GeP, 2D slab, two layers, turned 180°, P over Ge by rVV10 => calculated minimum direct band gap 1.064 eV